Calculated properties

- beta-Ga₂O₃, In(Ga)-Vac(Ga) pair, charge -1, spin 1, on the Ga site with 4 O at a mean 1.84 Å and the Ga site with 6 O at a mean 2.00 Å, about Cs symmetry, nucleus: Ga with 6 O at 1.91 to 2.09 Å, 1.98 Å from the atom with the most spin, mean of 2 alike: r2SCAN on HSE06 geometries quadrupole coupling eQVzz/h of ⁶⁹Ga 11.5 MHz, net spin on the atom (in its Voronoi cell) -0.007 electrons
- wurtzite GaN, Cd(Ga)-P(N) pair, charge 0, spin 1/2, about Cs symmetry, nucleus: Ga with 3 N at 1.92 to 1.94 Å and 1 P at 2.22 Å, 2.22 Å from the atom with the most spin, mean of 2 alike: r2SCAN on HSE06 geometries quadrupole coupling eQVzz/h of ⁶⁹Ga 9.84 MHz, net spin on the atom (in its Voronoi cell) 0.004 electrons
- 4H-SiC in P6₃mc, No. 186, Ga(Si)-Mg(Si) pair, 4H polytype, charge -1, spin 1, on the hexagonal site of Si and the quasi-cubic site of Si, about C1 symmetry, nucleus: Ga with 4 C at 1.98 to 1.99 Å, part of the defect, 1.98 Å from the atom with the most spin: DFT-HSE06 (remark: the ground state is unsure) quadrupole coupling eQVzz/h of ⁶⁹Ga 8.02 MHz, field-gradient asymmetry η 0.70, net spin on the atom (in its Voronoi cell) 0.003 electrons, net s spin on the atom (in its PAW sphere) -0.005 electrons, net p spin on the atom (in its PAW sphere) -0.002 electrons, net d spin on the atom (in its PAW sphere) 0.014 electrons
- θ-Al₂O₃, Ga(Al)-Mg(Al) pair, charge 0, spin 1/2, on the Al site with 4 O at a mean 1.77 Å and the Al site with 6 O at a mean 1.93 Å, about C1 symmetry, nucleus: Ga with 4 O at 1.82 to 1.84 Å, part of the defect, 4.23 Å from the atom with the most spin: DD-PBE0 on HSE06 geometries (remark: HSE06, which gave the structure, may spread the hole too far) quadrupole coupling eQVzz/h of ⁶⁹Ga 17.2 MHz, net spin on the atom (in its Voronoi cell) 0.000 electrons